DFT results

reduced-density amorphous InGaZnO4 (ρ = 4.75 g cm⁻³), Ga atom (bonded to 4 O at 1.80 to 1.95 Å), quenched, defect-free, sample ID 4 / r²SCAN (remark: such values missed their lab check; a learned potential made the glass) / gallium-71 quadrupolar coupling C_Q: -23.2 MHz / η (EFG): 0.85